the reaction Ru(C6H6)(tmm)* + O* → Ru(CH2C(CH)CH2)(C6H6)* + OH* on Ru(0001) (tmm: trimethylenemethane) was studied in harmonic transition-state theory on rev-vdW-DF2 (remark: this method missed its lab check on barriers), where its log₁₀(k_1/s⁻¹), forward step, per site with θ = 1 for each adsorbed reactant, T = 200 °C equals -2.1, its log₁₀(k_1/s⁻¹), forward step, per site with θ = 1 for each adsorbed reactant, T = 300 °C equals 0.4, its log₁₀(k_1/s⁻¹), forward step, per site with θ = 1 for each adsorbed reactant, T = 400 °C equals 2.2 and its log10 k_b (s⁻¹ per site, unit coverages) at 300 °C equals -15.7.
Within harmonic transition-state theory on optB88-vdW//rev-vdW-DF2, the surface reaction Al(acac)I2(ads) → AlI₂(ads) + acac(ads) on CoAl(110) with Al/Co termination (acac: acetylacetonate) (remark: the same calculation in rev-vdW-DF2 missed its lab check on barriers; an adsorbate has partly split; the program warned about an electronic state; the barrier may be far too high, as the path may not begin at the reactant's lowest pose) is found to have a log10 of the forward rate constant in s⁻¹ at 200 °C of -4.3, a log10 of the forward rate constant in s⁻¹ at 300 °C of -1.6 and a log10 of the forward rate constant in s⁻¹ at 400 °C of 0.3.